[r2SCAN] YCoZn₂ (#63): magnetic moment = 0.00 μB per atom
[r2SCAN+rVV10] C₇H₁₄AgF₃O₃S₄Si (#4): atomic volume = 11.2 Å³/atom
[r2SCAN+rVV10] Ba2ZnS3 (Pnma): bulk modulus divided by modulus of rigidity = 1.71, longitudinal sound velocity vL = 4.35 km/s, shear wave velocity = 2.49 km/s, vm = 2.77 km/s, θD = 277 K, κ_min = 0.59 W/mK
[r2SCAN] Cr₂CAs (#194): 3d-projected local density of states at the Fermi level per eV per chromium atom = 0.54, 2p-projected local density of states at the Fermi level per eV per carbon atom = 0.13, 4s-projected local density of states at the Fermi level per eV per arsenic atom = 0.026, 4p-projected local density of states at the Fermi level per eV per arsenic atom = 0.38
[r2SCAN+rVV10] La₅PdTe₄ (#139): mean La Bader volume = 24.6 Å^3, mean Pd Bader volume = 36.6 Å^3, mean Te Bader volume = 41.7 Å^3
[r2SCAN+rVV10] CsK2Ca2Cl7 (I4/mmm): density-of-states mass of conduction electrons = 0.47 m_e, electron effective density of states (Nc) at 300 K = 8e+18 per cm³, gap to the next-higher conduction band = 0.14 eV, mh = 5.8 m_e, density of states effective mass of holes = 6.2 m_e, VB effective density of states at 300 K = 3.8e+20 per cm³
[r2SCAN] SrTa₂O₃(PO₄)₂ (#166): density-of-states mass of conduction electrons = 1.0 m_e, electron effective density of states (Nc) at 300 K = 2.7e+19 per cm³, gap to the next-higher conduction band = 0.19 eV, mh = 2.5 m_e, density of states effective mass of holes = 8.1 m_e, VB effective density of states at 300 K = 5.8e+20 per cm³
[r2SCAN] HfV2 (I4/mmm): V–V nearest-neighbor distance = 2.73 Å, shortest Hf–V distance = 2.87 Å
[r2SCAN] Mg₂Rh₅CuSi₂ (#127): reflectance (λ = 450 nm) = 46 %, reflectance (λ = 550 nm) = 49 %, reflectance (λ = 633 nm) = 52 %, reflectance (λ = 650 nm) = 54 %
[r2SCAN] Hf₂MoCu (#225): density of states at the Fermi energy = 0.64 per eV per atom
[r2SCAN] Sc₂HfTaN₄ (#10): density of states at the Fermi level with spin-orbit coupling = 0.30 per eV per atom, cohesive energy Ec including the spin-orbit interaction = 6.99 eV per atom
[r2SCAN] Ag₃SbCl₂F₆ (#12): density-of-states mass of conduction electrons = 0.54 m_e, electron effective density of states (Nc) at 300 K = 9.8e+18 per cm³, gap to the next-higher conduction band = 2.42 eV, mh = 1.9 m_e, density of states effective mass of holes = 2.2 m_e, VB effective density of states at 300 K = 8.4e+19 per cm³
[r2SCAN] ScHfAl (#194): ε2^inter(0.5 eV) = 73, ε2^inter(0.75 eV) = 34, ε2^inter(1 eV) = 23, ε2^inter(1.25 eV) = 27, ε2^inter(1.5 eV) = 27, ε2^inter(2 eV) = 14
[r2SCAN] Ag₉Au₂Sb (#123): per-atom electron population of the occupied Ag(4d) states = 9.9, Ag 4d-band center vs. EF (occupied states) = -4.79 eV, per-atom electron population of the occupied Au(5d) states = 9.8, Au 5d-band center vs. EF (occupied states) = -4.30 eV, per-atom electron population of the occupied Sb(5s) states = 1.8, Sb 5s-band center vs. EF (occupied states) = -9.50 eV
[r2SCAN] Cs₃EuF₆ (#166): energy above the ground-state hull = 20 meV/atom, cohesive energy = 4.29 eV per atom, ρ = 4.23 g/cc
[r2SCAN] La₂MgIn₃ (#69): ħω_p = 2.57 eV, Fermi velocity vF (rms) = 3.50 ×10⁵ m/s, resistivity–mean free path product (ρλ) = 29.3 ×10⁻¹⁶ Ω m², lowest plasma frequency ωp = 2.21 eV, highest plasma frequency ωp in any direction = 2.79 eV, electrical resistivity times electron mean free path (ρ·λ) for transport along the best axis = 25.7 ×10⁻¹⁶ Ω m²
[HSE06] RbHoCdBr₆ (#163) (remark: 4f levels left out): calculated band gap = 4.68 eV
[r2SCAN] Zr₄C₂As (#63): B0 = 171 GPa
[r2SCAN] LaNi₂GaP (#129): atomic volume = 16.1 Å³/atom
[r2SCAN] La₃FeAl₃Ge₂ (#189): magnetic moment = 0.00 μB per atom
[r2SCAN] Ti₄Ta₂Au₃C₃ (#15): formation energy from the elements = -0.68 eV per atom
[r2SCAN+rVV10] Nb₂VTe₄Se₂ (#156): ħω_p = 1.68 eV, Fermi velocity vF (rms) = 2.76 ×10⁵ m/s, resistivity–mean free path product (ρλ) = 51.6 ×10⁻¹⁶ Ω m², lowest plasma frequency ωp = 1.07 eV, highest plasma frequency ωp in any direction = 1.92 eV, electrical resistivity times electron mean free path (ρ·λ) for transport along the best axis = 38.5 ×10⁻¹⁶ Ω m²
[r2SCAN] La₂RhIr₃P₄ (#115), iridium-193 Mössbauer spectra: mean isomer shift δ with respect to metallic iridium = 0.08 mm/s
[r2SCAN] ordered Zr₀.₇₅Ti₀.₂₅O₂ (#121): avg. Bader charge (Zr) = 2.71 e, avg. Bader charge (Ti) = 2.31 e, avg. Bader charge (O) = -1.30 e
[r2SCAN] V₂WRu (#123): shortest V–Ru distance = 2.62 Å, shortest V–W distance = 2.62 Å
[r2SCAN] Hf₂PdAu₆ (#12): formation energy from the elements = -0.44 eV per atom
[r2SCAN] LaNi2As2 (I4/mmm): L* value = 71, colour parameter a* = 9, color parameter b* = -2, chroma C* = 9
[r2SCAN+rVV10] C₁₄H₁₄Cl₂N₂O₄Zn (#15): atomic volume = 10.8 Å³/atom
[r2SCAN] Ac₃O₄At (#123): EFG tensor eigenvalue Vzz for O = -0.82 ×10²¹ V/m², oxygen electric field gradient (EFG) asymmetry parameter = 0.05, magnitude of the O quadrupole coupling constant = 0.509 MHz, maximum oxygen nuclear quadrupole resonance (NQR) frequency = 0.153 MHz, EFG tensor eigenvalue Vzz for At = -1.58 ×10²¹ V/m², astatine electric field gradient (EFG) asymmetry parameter = 0.00
[r2SCAN+rVV10] Ag₂HgGeTeSe₃ (#8): EFG tensor eigenvalue Vzz for Ag = -6.14 ×10²¹ V/m², silver electric field gradient (EFG) asymmetry parameter = 0.55, EFG tensor eigenvalue Vzz for Ge = -1.13 ×10²¹ V/m², germanium electric field gradient (EFG) asymmetry parameter = 0.63, magnitude of the Ge quadrupole coupling constant = 5.36 MHz, maximum germanium nuclear quadrupole resonance (NQR) frequency = 0.864 MHz
[r2SCAN] CaCu6Ga4 (P-6m2): avg. Bader charge (Ca) = 1.39 e, avg. Bader charge (Cu) = -0.21 e, avg. Bader charge (Ga) = -0.04 e
[r2SCAN] ScRuGa₅ (#123): ⟨ε2^inter⟩ (800–2500 nm) = 31